First-principles data

At the GGA-PBEsol level, Ti3Sn in Cmcm shows a B_0 of 127 GPa.

According to r2SCAN+U, MnCrO4 in Cmcm has a B_0 of 63 GPa.